First-principles data

Formula; Symmetry; System; Theory; Result
strontium iron niobate; P4/mmm; biaxially strained by +4.5% in the (110) plane, cell otherwise fixed; PBEsol; "N(E) within ~0.2 eV of EF 0.238 states/eV per atom; spin polarization ratio near the Fermi energy -47.89 %; max. atomic spin moment ms 3.402 μB; strain energy per atom 43.98 meV per atom; average in-plane stress (σxx + σyy)/2 (tensile > 0) 11.84 GPa"
Mg₂SnGeO₆; R3; -; rigid-ion Morse (force field); incompressibility 165 GPa
AuCu7O4; C2/m; -; PBE; electron band mass 1.36 m_0
PtCo₃GeSi₃; Pm; -; MACE-MPA-0 (machine-learned potential); V/N 13.0 Å³ per atom